Within scalar-relativistic r2SCAN, an isolated pair of neutral Be and Al atoms (lowest electronic state found, spin-unrestricted) is found to have a ⟨S^2⟩ at 0.05 Å separation of 0.76, a ⟨S^2⟩ at 0.07 Å separation of 0.76, a ⟨S^2⟩ at 0.1 Å separation of 0.76, a ⟨S^2⟩ at 0.125 Å separation of 0.76, a ⟨S^2⟩ at 0.15 Å separation of 0.76 and a ⟨S^2⟩ at 0.2 Å separation of 0.76.

Within scalar-relativistic r2SCAN, the isolated neutral C–Mo diatomic system (unrestricted formalism, lowest electronic state obtained) is found to have a ⟨S^2⟩ at 1.5 Å separation of 2.22.

Within scalar-relativistic r2SCAN, the isolated neutral P–Sc diatomic system (unrestricted formalism, lowest electronic state obtained) is found to have a ⟨S^2⟩ at 1 Å separation of 2.00, a ⟨S^2⟩ at 1.1 Å separation of 2.00, a ⟨S^2⟩ at 1.2 Å separation of 2.00, a ⟨S^2⟩ at 1.3 Å separation of 2.00, a ⟨S^2⟩ at 1.4 Å separation of 2.00 and a ⟨S^2⟩ at 1.5 Å separation of 2.01.

the isolated neutral N–Pd diatomic system (unrestricted formalism, lowest electronic state obtained) was studied in scalar-relativistic r2SCAN, where its ⟨S^2⟩ at 1.6 Å separation equals 3.77.

the isolated neutral Mn–Te diatomic system (unrestricted formalism, lowest electronic state obtained) was studied in scalar-relativistic r2SCAN, where its ⟨S^2⟩ at 1.3 Å separation equals 8.76, its ⟨S^2⟩ at 1.4 Å separation equals 8.77, its ⟨S^2⟩ at 1.5 Å separation equals 8.80, its ⟨S^2⟩ at 1.6 Å separation equals 8.80, its ⟨S^2⟩ at 1.8 Å separation equals 8.82 and its ⟨S^2⟩ at 2 Å separation equals 8.84.

the isolated neutral Si–Sb diatomic system (unrestricted formalism, lowest electronic state obtained) was studied in scalar-relativistic r2SCAN, where its ⟨S^2⟩ at 0.7 Å separation equals 0.75, its ⟨S^2⟩ at 0.8 Å separation equals 0.75, its ⟨S^2⟩ at 0.9 Å separation equals 0.75, its ⟨S^2⟩ at 1 Å separation equals 0.75, its ⟨S^2⟩ at 1.1 Å separation equals 0.76 and its ⟨S^2⟩ at 1.2 Å separation equals 0.76.

Within scalar-relativistic r2SCAN, an isolated pair of neutral Ca and Cs atoms (lowest electronic state found, spin-unrestricted) is found to have a ⟨S^2⟩ at 0.25 Å separation of 0.76, a ⟨S^2⟩ at 0.3 Å separation of 1.76, a ⟨S^2⟩ at 0.35 Å separation of 3.76, a ⟨S^2⟩ at 0.4 Å separation of 0.76, a ⟨S^2⟩ at 0.45 Å separation of 0.76 and a ⟨S^2⟩ at 0.5 Å separation of 0.76.

Within scalar-relativistic r2SCAN, the isolated neutral N–W diatomic system (unrestricted formalism, lowest electronic state obtained) is found to have a ⟨S^2⟩ at 0.2 Å separation of 0.75, a ⟨S^2⟩ at 0.25 Å separation of 0.75, a ⟨S^2⟩ at 0.3 Å separation of 0.75, a ⟨S^2⟩ at 0.35 Å separation of 0.75, a ⟨S^2⟩ at 0.4 Å separation of 0.75 and a ⟨S^2⟩ at 0.45 Å separation of 0.75.

Within scalar-relativistic r2SCAN, the isolated neutral Li–Ge diatomic system (unrestricted formalism, lowest electronic state obtained) is found to have a ⟨S^2⟩ at 0.3 Å separation of 0.76, a ⟨S^2⟩ at 0.35 Å separation of 0.76, a ⟨S^2⟩ at 0.4 Å separation of 0.76, a ⟨S^2⟩ at 0.45 Å separation of 0.76, a ⟨S^2⟩ at 0.5 Å separation of 0.76 and a ⟨S^2⟩ at 0.6 Å separation of 0.76.

Within scalar-relativistic r2SCAN, the isolated neutral C–Tl diatomic system (unrestricted formalism, lowest electronic state obtained) is found to have a ⟨S^2⟩ at 0.2 Å separation of 0.75, a ⟨S^2⟩ at 0.25 Å separation of 0.75, a ⟨S^2⟩ at 0.3 Å separation of 0.76, a ⟨S^2⟩ at 0.35 Å separation of 0.76, a ⟨S^2⟩ at 0.4 Å separation of 0.75 and a ⟨S^2⟩ at 0.45 Å separation of 0.75.

the isolated neutral H–W diatomic system (unrestricted formalism, lowest electronic state obtained) was studied in scalar-relativistic r2SCAN, where its ⟨S^2⟩ at 0.07 Å separation equals 8.78, its ⟨S^2⟩ at 0.1 Å separation equals 8.79, its ⟨S^2⟩ at 0.125 Å separation equals 8.78, its ⟨S^2⟩ at 0.15 Å separation equals 8.78, its ⟨S^2⟩ at 0.2 Å separation equals 8.78 and its ⟨S^2⟩ at 0.25 Å separation equals 8.78.

an isolated pair of neutral Sr and Bi atoms (lowest electronic state found, spin-unrestricted) was studied in scalar-relativistic r2SCAN, where its ⟨S^2⟩ at 0.8 Å separation equals 0.75, its ⟨S^2⟩ at 0.9 Å separation equals 0.75, its ⟨S^2⟩ at 1 Å separation equals 0.75, its ⟨S^2⟩ at 1.1 Å separation equals 0.75, its ⟨S^2⟩ at 1.2 Å separation equals 0.75 and its ⟨S^2⟩ at 1.3 Å separation equals 0.75.

Within scalar-relativistic r2SCAN, the isolated neutral Fe–Sr diatomic system (unrestricted formalism, lowest electronic state obtained) is found to have a ⟨S^2⟩ at 2 Å separation of 2.26, a ⟨S^2⟩ at 2.2 Å separation of 2.53 and a ⟨S^2⟩ at 2.4 Å separation of 6.20.

Within scalar-relativistic r2SCAN, the isolated neutral Na–Pb diatomic system (unrestricted formalism, lowest electronic state obtained) is found to have a ⟨S^2⟩ at 0.6 Å separation of 0.76, a ⟨S^2⟩ at 0.7 Å separation of 0.76, a ⟨S^2⟩ at 0.8 Å separation of 0.76, a ⟨S^2⟩ at 0.9 Å separation of 0.75, a ⟨S^2⟩ at 1 Å separation of 0.76 and a ⟨S^2⟩ at 1.1 Å separation of 3.75.

Within scalar-relativistic r2SCAN, the isolated neutral Sc–Mn diatomic system (unrestricted formalism, lowest electronic state obtained) is found to have a ⟨S^2⟩ at 1.1 Å separation of 0.00, a ⟨S^2⟩ at 1.2 Å separation of 0.00, a ⟨S^2⟩ at 1.3 Å separation of 2.01, a ⟨S^2⟩ at 1.4 Å separation of 2.01, a ⟨S^2⟩ at 1.5 Å separation of 2.03 and a ⟨S^2⟩ at 1.6 Å separation of 2.07.

the isolated neutral Br–Ir diatomic system (unrestricted formalism, lowest electronic state obtained) was studied in scalar-relativistic r2SCAN, where its ⟨S^2⟩ at 0.8 Å separation equals 0.00, its ⟨S^2⟩ at 0.9 Å separation equals 0.00, its ⟨S^2⟩ at 1 Å separation equals 2.00, its ⟨S^2⟩ at 1.1 Å separation equals 2.01, its ⟨S^2⟩ at 1.2 Å separation equals 2.01 and its ⟨S^2⟩ at 1.3 Å separation equals 2.01.